Ru (elemental ruthenium) (P63/mmc), randomly placed V atoms on Ru sites, N_defects/N_sites = 12.0/100
functional: PBEsol
d_min(V–V): 2.66 Å
d_min(V–Ru): 2.53 Å
d_min(Ru–Ru): 2.58 Å